DFT results

1. AuBaSb in P63/mmc, neutral antimony vacancy, 24-atom simulation cell: DFT-HSE06 calculated HOMO-LUMO gap 0.000 eV